Computed values

WC gives SrCuGe (P6̄m2) a computed band gap of 0.00 eV.
DD-r2SCANH predicts that WMoS3Se (P3m1) (at 1 GPa) has a computed band gap of 1.07 eV.
HSE06 hybrid DFT gives Zn₂Y₂Cu₂As₃P (Cm) (under biaxial strain of -2% in the (001) plane) a computed band gap of 0.23 eV.
DD-r2SCANH predicts that MgInAlO₄ (Imma) has a computed band gap of 5.99 eV.
evGW@r2SCAN predicts that Sr₆S₅Te (C2/m) has a computed band gap of 4.05 eV.
HSE06 hybrid DFT predicts that BaSrOsH₆ (F4̄3m) has a computed band gap of 3.37 eV.
HSE06 hybrid DFT predicts that Ba₂Ra₄As₃I₃ (P1̄) has a computed band gap of 1.92 eV.
DD-RSH-CAM predicts that NbCoSi (F4̄3m) has a computed band gap of 1.28 eV.
rVV10 predicts that SnZr₃STe₇ (P3m1) (under biaxial strain of -3.6% in the (0001) plane) has a computed band gap of 0.00 eV.
HSE06 hybrid DFT gives YC (R-3m) (on the lattice of YB) a computed band gap of 0.00 eV.
HSE06 hybrid DFT gives silver tetracyanoborate (AgBC₄N₄) (P4̄3m) (under uniaxial strain of -3% in the [001] direction, other dimensions fixed) a computed band gap of 5.85 eV.
HSE06 hybrid DFT gives L12 MnNi₃ (Pm3̄m) (under biaxial strain of +1.6% in the (001) plane) a computed band gap of 0.00 eV. In the lab, unstrained MnNi3 (ordered fcc, Pm-3m) shows a band gap of 0 eV (metallic, no gap).
DSH predicts that CsKSe (P4/nmm) has a computed band gap of 3.94 eV.
rVV10 predicts that Ti₂Mo₂S₅Se₃ (P3m1) (+2.25% shear deformation between [112̄0] and [11̄00]) has a computed band gap of 0.00 eV.
HSE06 hybrid DFT predicts that MgCu₂SnTe₄ (I4̄2m) has a computed band gap of 0.98 eV.
AM05 gives CdGaAlSeS₂Te (P1) (keeping the MgGaAlSeS₂Te lattice) a computed band gap of 1.63 eV.